Computed values

crystal, space group, system, method, remark, result
Ca₂PCl, "Fd3̄m, #227", O substitutional on P, a hydrogen-like model (on r²SCAN's band mass), a hydrogen-like estimate, "HSE06 depth of the O donor level below the CBM 0.04 eV; distance of the deepest charge transition level from the closer band edge, calculated with HSE06 0.04 eV"
Mg₂PI, "P3̄m1, #164", O substitutional on P, the study of a defect in HSE06 (with r²SCAN+rVV10's lattice and size correction), -, "HSE06 depth of the O donor level below the CBM 0.62 eV; defect acceptor charge transition level (CTL) relative to E_V from the HSE06 hybrid functional 2.41 eV; distance of the deepest charge transition level from the closer band edge, calculated with HSE06 0.62 eV"